Computed values

α-cristobalite SiO2(101) with a single-silanol density of 4.9 nm⁻², band of the wag of CH2 bonded to C and Ru (mixed with the bend of OH bonded to Si; the lower in wavenumber of 2 such; one mode per cell) at the reacting site after the step O-H* + Ru(EtCp)(dmpd) → O-Ru(dmpd)* + EtCpH (dmpd = 2,4-dimethylpentadienyl), computational cell 1.6 nm² in area by r2SCAN+rVV10 (remark: such values missed their lab check in r2SCAN+rVV10; the product may have lower forms) → harm. freq. 1004 cm⁻¹
hydroxylated α-Al2O3(0001) surface with 15.3 bridging OH groups per nm², band of the umbrella of CH3 bonded to Al (the higher in wavenumber of 2 such; 4 modes per cell) at the reacting site after the step O-SiMe3* + Al2Me6 → O-Al2Me5* + SiMe4 (earlier: SiMe3(NMe2) binds at O-H and loses NMe2 as HNMe2), computational cell 1.4 nm² in area by rev-vdW-DF2 (remark: such values missed their lab check in r2SCAN+rVV10; the product may have lower forms) → intensity-weighted mean harmonic frequency 1177 cm⁻¹
bare Ir(111), band of the skeletal bend at N bonded to two C and two Ir (mixed with the rock of CH3 bonded to N; the highest in wavenumber of 3 such; one mode per cell) at the reacting site after the step Ti(NMe2)4 → Ti(NMe2)3* + NMe2*, 1.0 nm² cell by rev-vdW-DF2 (remark: such values missed their lab check in r2SCAN+rVV10; the product may have lower forms) → harm. freq. 522 cm⁻¹
CuAu-I ordered In0.5Ga0.5As [P-4m2, #115], vacancy-H pair (V_Ga–H_i), In and Ga in alternate (001) planes (the real alloy is mostly random), charge -2, Cs symmetry, local vibrational mode: the 2nd highest of 3, a bend or wag of H across its bond to As by HSE06 at r2SCAN's lattice → ω_harm (64-site cell, 1 k-point) 583 cm⁻¹